Calculated properties

With r²SCAN+rVV10, we obtain for the (010) surface of B2Ba2CaN4 [No. 12] an ionisation energy of 2.94 eV.

Calculations on the (110) surface of In26LiP26W [No. 216] with r²SCAN+rVV10 yield an ionisation energy of 5.42 eV.

With DFT (r2SCAN), we obtain for the (110) surface of N6SrW2Zr [No. 15] an ionisation energy of 6.02 eV.

With r²SCAN+rVV10, we obtain for the (121) surface of K2BiInS4 [P2/c] an ionisation energy of 4.82 eV.